## Y3Mg3PdAu2 [P-62m, no. 189]
r2SCAN results
N(EF) including spin-orbit coupling: 0.80 per eV per atom

## YCoIr2Ga4 [R-3m]
r2SCAN results
N(EF) including spin-orbit coupling: 0.41 per eV per atom